Calculated properties

With hybrid DFT (HSE06), we obtain for tetragonal IrO2 in P4_2/mnm (strained +4.5% in shear between [110] and [001]) an electronic density of states near the Fermi level (within about 0.2 eV) of 0.381 states/eV per atom, an E_strain of 8.308 meV/atom and a tangential stress of 5.648 GPa.
Calculations on tetragonal AlSrBa2O in P4/mmm (at the lattice parameters of Ba2SrInO) with LAK yield an electronic density of states near the Fermi level (within about 0.2 eV) of 0.652 states/eV per atom.
Calculations on tetragonal Ni6TaSi in P4/mmm with DFT (PBEsol) yield an electronic density of states near the Fermi level (within about 0.2 eV) of 0.512 states/eV per atom.
Calculations on hexagonal MoHfSi in P-62m with DFT (r2SCAN) yield an electronic density of states near the Fermi level (within about 0.2 eV) of 0.975 states/eV per atom.